Si: the Si(001) surface with 2 Sn and 2 H added, structure a56aaf; PBEsol; energy from the start -3.00 eV